Simulation summary

rhombohedral SrMgS2 (space group #166), uniaxially strained by +2% along [11-20] by PET-MAD-S 1.6 (machine-learned potential) (remark: without LO-TO splitting) → highest-frequency Γ mode without LO–TO splitting 284 1/cm
rhombohedral MgAl2HfO6 (space group #155) by MACE-MPA-0 (machine-learned potential) (remark: without LO-TO splitting) → highest-frequency Γ mode without LO–TO splitting 741 1/cm
Pb3Hf2SnO9 (space group P3m1) by MACE-MPA-0 (machine-learned potential) (remark: without LO-TO splitting) → highest-frequency Γ mode without LO–TO splitting 740 1/cm
trigonal ordered In0.5Ga0.5Sb (space group #156) by r²SCAN+D3(BJ) (remark: without LO-TO splitting) → highest-frequency Γ mode without LO–TO splitting 212 1/cm